Calculations on Na6(PO4)2·H2O (C2/c, no. 15) with DFT (r2SCAN) yield a gap slope with pressure of 114 meV/GPa, a calculated gap slope with log volume of -6.01 eV, a calculated least direct gap slope with log volume of -6.01 eV and a hydrostatic bulk modulus of 52.6 GPa.
Calculations on Ra2OsO6H (Cm, no. 8) with DFT (r2SCAN) yield a volume of 15.5 Å³/atom.